Simulation summary

a-In–Ga–Zn–O with cation ratio In:Ga:Zn = 1:3:2, O atom (bonded to 1 Ga and 3 Zn; 2.90 Å from the defect) at an O vacancy holding one H (charge +1; as H on metal; the missing O was bonded to 2 Ga and 2 Zn; nearest metals Zn at 1.7 Å, Ga at 1.9 Å, Ga at 2.3 Å, Zn at 2.4 Å and Ga at 3.4 Å) by r²SCAN (remark: such values missed their lab check; a learned potential made the glass) => electric quadrupole coupling constant C_Q of the O-17 nucleus 2.91 MHz, quadrupolar asymmetry parameter ηQ 0.65
non-crystalline Ga-Zn oxide of metal composition Ga:Zn = 2:1, O atom (bonded to 1 Ga and 2 Zn; 3.26 Å from the defect) at an O vacancy holding one H (charge +1; as H on metal; the missing O was bonded to 3 Ga; nearest metals Ga at 1.6 Å, Ga at 2.7 Å, Ga at 3.2 Å, Ga at 3.4 Å and Zn at 3.4 Å) by HSE06 on r2SCAN geometries (remark: such values missed their lab check; a learned potential made the glass) => electric quadrupole coupling constant C_Q of the O-17 nucleus 4.59 MHz
non-crystalline In-Ga oxide of metal composition In:Ga = 2:1, O atom (bonded to 1 In and 2 Ga; 3.23 Å from the defect) at an O vacancy holding two H (charge +2; as one H on metal and a hydroxyl; the missing O was bonded to 2 In and 2 Ga; nearest metals Ga at 1.8 Å, Ga at 1.9 Å, In at 2.7 Å, In at 3.2 Å and Ga at 3.5 Å) by HSE06 on r2SCAN geometries (remark: such values missed their lab check; a learned potential made the glass; includes a lasting rearrangement of the glass) => electric quadrupole coupling constant C_Q of the O-17 nucleus 4.45 MHz
a-In–Ga–Zn–O with cation ratio In:Ga:Zn = 3:2:1, O atom (bonded to 3 In and 1 Ga at 2.09 to 2.24 Å), defect-free quenched configuration #4 by r²SCAN (remark: such values missed their lab check; a learned potential made the glass) => electric quadrupole coupling constant C_Q of the O-17 nucleus 2.62 MHz, quadrupolar asymmetry parameter ηQ 0.42